{"compound": "hauerite (MnS2)", "space_group": "Pa-3", "method": "r²SCAN", "avg. Bader charge (Mn) [e]": 1.27, "avg. Bader charge (S) [e]": -0.63}
{"compound": "CuFeIrS4 (copper iron iridium sulfide)", "space_group": "Imma", "method": "r²SCAN", "occupation n_3d per Cu atom": 9.6, "occupied Cu 3d band centre relative to E_F [eV]": -2.48, "occupation n_3d per Fe atom": 6.4, "occupied Fe 3d band centre relative to E_F [eV]": -3.00, "occupation n_5d per Ir atom": 7.5, "occupied Ir 5d band centre relative to E_F [eV]": -3.09}
{"compound": "NaCu2RuCl8 (sodium copper ruthenium chloride)", "space_group": "P-1", "method": "r²SCAN+rVV10", "magnetic moment per atom [μ_B/atom]": 0.00}
{"compound": "Rb2Cu2CdCl6 (rubidium copper cadmium chloride)", "space_group": "C2/m", "method": "r²SCAN+rVV10 shifted to the HSE06 gap", "calculated onset energy in excess of the band gap E_g [eV]": 0.23, "direct absorption onset at α = 10 μm⁻¹ [eV]": 4.14, "direct-transition absorption coefficient α(589 nm) [per μm]": 0.00, "ideal PCE at 0.5 μm absorber thickness (direct transitions only) [%]": 5.3}
{"compound": "Cs3AsO3S", "space_group": "P21/m", "method": "r²SCAN+rVV10", "occupation n_2p per O atom": 5.1, "band center ε_2p − E_VBM of occupied O states [eV]": -1.75, "occupation n_3p per S atom": 5.0, "band center ε_3p − E_VBM of occupied S states [eV]": -0.82}
{"compound": "K6WP4 (potassium tungsten phosphide)", "space_group": "P63mc", "method": "r²SCAN+rVV10 shifted to the HSE06 gap", "real part of the refractive index at 589 nm with the electric field perpendicular to c": 3.17, "real part of the refractive index for E ∥ c at 589 nm": 2.98}
{"compound": "NaNiIO6", "space_group": "P312", "method": "r²SCAN", "O-site V_zz [×10²¹ V/m²]": -14.3, "η_Q(O)": 0.69, "O quadrupolar coupling magnitude [MHz]": 8.87, "highest NQR transition frequency for O [MHz]": 2.47}
{"compound": "Ca2Rh4PtB4", "space_group": "Fmmm", "method": "r²SCAN", "V/N [Å³ per atom]": 13.7}
{"compound": "PbNi(SeO3)2", "space_group": "Pnma", "method": "r²SCAN+U", "m_h* (∥ a) [mₑ]": 6.8, "hole effective mass along b [mₑ]": 7.3, "c-axis hole mass m_h,c [mₑ]": 8.3}
{"compound": "Sr2YPdO6 (strontium yttrium palladium oxide)", "space_group": "P21/c", "method": "HSE", "calculated band gap [eV]": 0.57}
{"compound": "intermetallic CuSnBi", "space_group": "F-43m", "method": "r²SCAN", "shear modulus of elasticity [GPa]": 9.1, "Young's modulus (Y) [GPa]": 26.2, "Poisson's ratio σ": 0.43, "crystal density [g cm⁻³]": 8.91, "bulk modulus [GPa]": 67.0, "A^U": 13}
{"compound": "intermetallic Ca4Zn3", "space_group": "R-3m", "method": "r²SCAN", "avg. Bader charge (Ca) [e]": 1.24, "avg. Bader charge (Zn) [e]": -1.66}